Computed values

1. an O vacancy with added NH near the interface of SiO2 on the polar faces of 4H-SiC, 0.7 Å into the amorphous SiO2 from interface 2, the C face, (000-1), of 4H-SiC against SiO2: HISS (remark: one site in one model; one charge is only metastable; the passivant doesn't stay bonded at the defect; the same calculation in HSE06 missed its lab check) thermodynamic transition level ε(+2/+1) relative to the 4H-SiC valence band maximum -1.15 eV